RhPd3Pt3 (R-3) by r²SCAN -> electric field gradient Vzz at Rh 0.47 ×10²¹ V/m², EFG asymmetry parameter η at the Rh site 0.00, electric field gradient Vzz at Pd -0.85 ×10²¹ V/m², EFG asymmetry parameter η at the Pd site 0.90, unsigned quadrupole coupling constant (QCC) of Pd 13.6 MHz, maximum palladium nuclear quadrupole resonance (NQR) frequency 3.65 MHz
Co4HfAs2 (P4_2/mnm, no. 136) by r²SCAN -> electric field gradient Vzz at Hf 6.56 ×10²¹ V/m², EFG asymmetry parameter η at the Hf site 0.69, unsigned quadrupole coupling constant (QCC) of Hf 535 MHz, maximum hafnium nuclear quadrupole resonance (NQR) frequency 109 MHz, electric field gradient Vzz at Co -2.60 ×10²¹ V/m², EFG asymmetry parameter η at the Co site 0.83
UPa3Li3Se8 (R-3m, no. 166) by r²SCAN -> electric field gradient Vzz at Li 0.01 ×10²¹ V/m²
Gd5As2O10Br (C2/m, no. 12) by r²SCAN -> electric field gradient Vzz at As -25.2 ×10²¹ V/m², EFG asymmetry parameter η at the As site 0.20, unsigned quadrupole coupling constant (QCC) of As 189 MHz, maximum arsenic nuclear quadrupole resonance (NQR) frequency 95.3 MHz, electric field gradient Vzz at Br 9.55 ×10²¹ V/m², EFG asymmetry parameter η at the Br site 0.41
PdLi2Cl5 (Cmcm, no. 63) by r2SCAN+rVV10 -> electric field gradient Vzz at Li 0.09 ×10²¹ V/m², EFG asymmetry parameter η at the Li site 0.68, unsigned quadrupole coupling constant (QCC) of Li 0.087 MHz, maximum lithium nuclear quadrupole resonance (NQR) frequency 0.047 MHz
Ni12AlSb3 (P4/mmm) by r²SCAN -> electric field gradient Vzz at Al -0.06 ×10²¹ V/m², EFG asymmetry parameter η at the Al site 0.00, unsigned quadrupole coupling constant (QCC) of Al 0.221 MHz, maximum aluminum nuclear quadrupole resonance (NQR) frequency 0.066 MHz
ZrAl2Sr3O9 (P-3m1, no. 164) by r²SCAN -> electric field gradient Vzz at Al 0.16 ×10²¹ V/m², EFG asymmetry parameter η at the Al site 0.00, unsigned quadrupole coupling constant (QCC) of Al 0.581 MHz, maximum aluminum nuclear quadrupole resonance (NQR) frequency 0.174 MHz, electric field gradient Vzz at Zr -2.64 ×10²¹ V/m², EFG asymmetry parameter η at the Zr site 0.00
MgB2C2 (Pnnm, no. 58) by r²SCAN -> electric field gradient Vzz at Mg 1.23 ×10²¹ V/m², EFG asymmetry parameter η at the Mg site 0.57, unsigned quadrupole coupling constant (QCC) of Mg 5.90 MHz, maximum magnesium nuclear quadrupole resonance (NQR) frequency 1.68 MHz, electric field gradient Vzz at B 3.19 ×10²¹ V/m², EFG asymmetry parameter η at the B site 0.01
Ga2Cu3Pt3 (Pmmm, no. 47) by r²SCAN -> electric field gradient Vzz at Ga 2.49 ×10²¹ V/m², EFG asymmetry parameter η at the Ga site 0.23, unsigned quadrupole coupling constant (QCC) of Ga 10.3 MHz, maximum gallium nuclear quadrupole resonance (NQR) frequency 5.20 MHz
AuCuY2 (P2_1/m, no. 11) by r²SCAN -> electric field gradient Vzz at Cu 3.60 ×10²¹ V/m², EFG asymmetry parameter η at the Cu site 0.74, unsigned quadrupole coupling constant (QCC) of Cu 19.1 MHz, maximum copper nuclear quadrupole resonance (NQR) frequency 10.4 MHz
BiPd15Mg4 (P4/mmm, no. 123) by r²SCAN -> electric field gradient Vzz at Bi 7.49 ×10²¹ V/m², EFG asymmetry parameter η at the Bi site 0.00, unsigned quadrupole coupling constant (QCC) of Bi 76.5 MHz, maximum bismuth nuclear quadrupole resonance (NQR) frequency 12.7 MHz
TiMg2Y3S8 (R-3m, no. 166) by r²SCAN -> electric field gradient Vzz at Y 1.77 ×10²¹ V/m², EFG asymmetry parameter η at the Y site 0.85, electric field gradient Vzz at Mg 0.17 ×10²¹ V/m², EFG asymmetry parameter η at the Mg site 0.00, unsigned quadrupole coupling constant (QCC) of Mg 0.820 MHz, maximum magnesium nuclear quadrupole resonance (NQR) frequency 0.246 MHz
Ta3NpCs2O12 (R-3m, no. 166) by r²SCAN -> electric field gradient Vzz at Ta 30.1 ×10²¹ V/m², EFG asymmetry parameter η at the Ta site 0.13, unsigned quadrupole coupling constant (QCC) of Ta 2304 MHz, maximum tantalum nuclear quadrupole resonance (NQR) frequency 493 MHz
NpInNa2Cl6 (R3, no. 146) by r2SCAN+U -> electric field gradient Vzz at In 2.14 ×10²¹ V/m², EFG asymmetry parameter η at the In site 0.00, unsigned quadrupole coupling constant (QCC) of In 40.0 MHz, maximum indium nuclear quadrupole resonance (NQR) frequency 6.67 MHz
SrCaGaSi (Amm2) by r²SCAN -> electric field gradient Vzz at Sr 0.63 ×10²¹ V/m², EFG asymmetry parameter η at the Sr site 0.79, unsigned quadrupole coupling constant (QCC) of Sr 4.66 MHz, maximum strontium nuclear quadrupole resonance (NQR) frequency 0.736 MHz, electric field gradient Vzz at Ca -1.22 ×10²¹ V/m², EFG asymmetry parameter η at the Ca site 0.14
C22H32N12O10Zn (P-1, no. 2) by r2SCAN+rVV10 -> electric field gradient Vzz at Zn 2.02 ×10²¹ V/m², EFG asymmetry parameter η at the Zn site 0.55, unsigned quadrupole coupling constant (QCC) of Zn 5.97 MHz, maximum zinc nuclear quadrupole resonance (NQR) frequency 1.70 MHz